Simulation summary

DFT (LDA) run on wurtzite AlN with Ca on 4.17% of the cation sites and Hf on 4.17% of the cation sites, stress-free, one quasi-random Al44Ca2Hf2N48 cell (remark: the same calculation in r2SCAN+rVV10 missed its lab check) finished: electromechanical coupling kt² = 10.7 %
r2SCAN+rVV10 run on B-doped wurtzite Al0.75Sc0.25N with B on 8.33% of cation sites, 0 GPa, Al32Sc12B4N48 quasirandom supercell, single configuration (remark: this method missed its lab check) finished: electromechanical coupling kt² = 16.1 %
DFT-r2SCAN run on wurtzite ZnO alloyed with Mg at 50% of cation sites, where Mg-containing and Mg-free basal cation planes alternate, unstrained Zn24Mg24O48 supercell (remark: not checked against measurements) finished: electromechanical coupling kt² = 15.5 %
r2SCAN+rVV10 run on Mg and Si co-doped wurtzite AlN (8.33% and 8.33% of cation sites, respectively), 0 GPa, Al40Mg4Si4N48 quasirandom supercell, single configuration (remark: this method missed its lab check) finished: electromechanical coupling kt² = 6.9 %
DFT (LDA) run on hexagonal wurtzite AlN containing boron on 25% of cation sites, arranged as whole columns along [0001], unstrained Al36B12N48 supercell (remark: the same calculation in r2SCAN+rVV10 missed its lab check) finished: electromechanical coupling kt² = 6.5 %
DFT (LDA) run on wurtzite polymorph of GaN with As substituting for 2.08 of every 100 anions, unstrained Ga48N47As supercell (remark: not checked against measurements) finished: electromechanical coupling kt² = 1.5 %
DFT-HSE06 run on Y-doped wurtzite Ga0.75Sc0.25N with Y on 8.33% of cation sites, 0 GPa, Ga32Sc12Y4N48 quasirandom supercell, single configuration (remark: not checked against measurements) finished: electromechanical coupling kt² = 11.4 %
DFT (LDA) run on wurtzite GaN with In on 41.7% of the cation sites, stress-free, one quasi-random Ga28In20N48 cell (remark: not checked against measurements) finished: electromechanical coupling kt² = 2.8 %
DFT-HSE06 run on Zn and Hf co-doped wurtzite GaN (4.17% and 4.17% of cation sites, respectively), 0 GPa, Ga44Zn2Hf2N48 quasirandom supercell, single configuration (remark: not checked against measurements) finished: electromechanical coupling kt² = 2.1 %
DFT (LDA) run on Ca-doped wurtzite ZnO with Ca on 25% of cation sites, (0001) growth plane, -3% biaxial strain, disorder represented by a single quasi-random Zn36Ca12O48 supercell (remark: not checked against measurements) finished: electromechanical coupling kt² = 8.0 %
DFT-HSE06 run on wurtzite GaN with Er on 33.3% of the cation sites, stress-free, one quasi-random Ga32Er16N48 cell (remark: not checked against measurements) finished: electromechanical coupling kt² = 10.3 %
DFT-PBEsol run on La-doped wurtzite GaN with La on 16.7% of cation sites, (0001) growth plane, 0% biaxial strain, disorder represented by a single quasi-random Ga40La8N48 supercell (remark: not checked against measurements) finished: electromechanical coupling kt² = 2.5 %
DFT-r2SCAN run on La-doped wurtzite AlN with La on 16.7% of cation sites, 0 GPa, Al40La8N48 quasirandom supercell, single configuration (remark: the same calculation in r2SCAN+rVV10 missed its lab check) finished: electromechanical coupling kt² = 3.3 %
DFT-HSE06 run on Zn0.67Mg0.33O (wurtzite), Y content 4.17% of cation sites, compensating cation vacancies 2.08% of cation sites, 0 GPa, Zn29Mg16Y2O48 quasirandom supercell, single configuration (remark: not checked against measurements) finished: electromechanical coupling kt² = 14.8 %
DFT (LDA) run on wurtzite AlN with Zn on 16.7% of the cation sites and Si on 16.7% of the cation sites, (0001) film at 0% biaxial strain, one quasi-random Al32Zn8Si8N48 cell (remark: the same calculation in r2SCAN+rVV10 missed its lab check) finished: electromechanical coupling kt² = 4.9 %
DFT-PBEsol run on Y-doped wurtzite Al0.67Sc0.33N with Y on 8.33% of cation sites, (0001) growth plane, -1% biaxial strain, disorder represented by a single quasi-random Al28Sc16Y4N48 supercell (remark: the same calculation in r2SCAN+rVV10 missed its lab check) finished: electromechanical coupling kt² = 19.6 %